Simulation summary

Task: estimate the r2SCAN on HSE06 geometries result for a F–Au defect pair (F_i–Au_Si) in elemental silicon (Si) (charge +1, spin 1/2, about Cs symmetry, nucleus: F with 1 Si at 1.62 Å, part of the defect, 3.19 Å from the atom with the most spin).
Answer: net unpaired spin inside the atomic Voronoi polyhedron 0.013 electrons